DFT results

3C-SiC [F$\bar{4}$3m], Hf replacing Si, charge state 0, 1×10²⁰ defects per cm³ by HSE06 (partly with r2SCAN force constants) + T-matrix and Boltzmann transport (remark: the same calculation in r2SCAN missed its lab check; from a small supercell, whose images affect the defect strongly) -> lattice thermal conductivity at 200 K 204 W/(m K), lattice thermal conductivity at 400 K 147 W/(m K), lattice thermal conductivity at 600 K 113 W/(m K)